Calculated properties

1. MnFeTe2 in No. 164: PBE magnetic moment 1.25 μB per atom
2. RhCo(10-10) slab in No. 194, 9.0 Å thick: PBEsol magnetic moment 1.15 μB per atom
3. FeTa2O6 in P42/mnm, (100) surface, 7.2 Å film: AM05 magnetic moment 0.44 μB per atom
4. NiPS3 in No. 12, nanosheet, 1-layer-thick film: PBE+D3(BJ) (remark: not the ground state; doubtful: the smearing may have much effect on the result) magnetic moment 0.39 μB per atom